{"formula": "Tl₂RuCl₂Br₄", "sg": "C2/m, #12", "xc": "N12", "net magnetization [μB per atom]": 0.22}
{"formula": "CaLaGa₄", "sg": "F4̄3m, #216", "case": "same cell size and shape as CaLaAl₄", "xc": "r2SCAN meta-GGA", "density of states within about 0.2 eV of the Fermi energy [states/eV per atom]": 0.550}
{"formula": "C₄H₁₁NO₂S", "sg": "Pmn2₁, #31", "case": "+2.25% [100]/[001] shear strain", "xc": "HISS", "calculated bandgap energy [eV]": 8.56}
{"formula": "Ba₂LuWO₆", "sg": "I4/mmm, #139", "xc": "SevenNet-0 (machine-learned potential)", "atomic volume [A^3/atom]": 15.0}
{"formula": "Bi₂O₂S", "sg": "Pnnm, #58", "case": "under biaxial strain of +1% in the (100) plane", "xc": "r2SCAN meta-GGA", "E_strain [meV atom⁻¹]": 1.458, "average in-plane stress (tensile positive) [GPa]": 1.461}
{"formula": "Nb₂V₃Mo", "sg": "R3̄m, #166", "case": "under biaxial strain of -1% in the (0001) plane", "xc": "PET-OMAD-S (machine-learned potential)", "atomic volume [A^3/atom]": 15.0}
{"formula": "AgBi2F8", "sg": "C2/m", "xc": "DFT (PBEsol)", "Debye temperature (elastic) [K]": 265.8}
{"formula": "Mn₂NiAl₃", "sg": "P4/mmm, #123", "xc": "MACE-MPA-0 (machine-learned potential)", "C44 [GPa]": 117.5, "Poisson's ratio (Hill)": 0.270, "polycrystalline longitudinal sound velocity [km s⁻¹]": 6.668, "aggregate shear-wave velocity V_S [km s⁻¹]": 3.741, "Debye temperature (elastic) [K]": 528.1}
{"formula": "Sr3Lu2O5Te", "sg": "P4/mmm", "case": "on the lattice of Sr3Sc2O5Te", "xc": "SCAN", "calculated direct gap E_g,dir [eV]": 2.702}
{"formula": "MgMnRu2", "sg": "R-3m", "case": "+1.5% biaxial strain in the (0001) plane", "xc": "BEEF-vdW", "net magnetization [μB per atom]": 0.00}
{"formula": "C6H12N2S4Sn", "sg": "C2/c", "xc": "DFT-LDA", "remark": "doubtful: it relaxed to a cell whose proportions differ from the given one's by over 8%", "atomic volume [A^3/atom]": 10.8}
{"formula": "MgHg3SeTe3", "sg": "P3m1", "xc": "DFT (PBEsol)", "remark": "without LO-TO splitting", "top zone-centre optical mode [cm-1]": 252}
{"formula": "RhSnTe", "sg": "P2₁/c, #14", "case": "(010) biaxial strain, ε_∥ = +3%, ε_⊥ = 0", "xc": "r2SCANh", "calculated bandgap energy [eV]": 0.64}
{"formula": "LiCa₂RuO₆", "sg": "I4/m, #87", "case": "uniaxial strain ∥ [110]: +1.6%", "xc": "OFR2", "density of states within about 0.2 eV of the Fermi energy [states/eV per atom]": 0.373, "spin polarization ratio near the Fermi energy [%]": 73.58, "largest atomic spin magnetic moment [μ_B]": 0.615}
{"formula": "CoZnAl₂", "sg": "Cmcm, #63", "xc": "MACE-MPA-0 (machine-learned potential)", "atomic volume [A^3/atom]": 13.8}
{"formula": "HfCo₂Ni₂Al₃", "sg": "P4̄m2, #115", "xc": "MACE-MPA-0 (machine-learned potential)", "G_VRH [GPa]": 64.91, "isotropic Young's modulus in the Voigt–Reuss–Hill (VRH) scheme [GPa]": 173.0, "C11 [GPa]": 279.4, "C12 [GPa]": 85.79, "C13 [GPa]": 155.1, "C33 [GPa]": 199.9}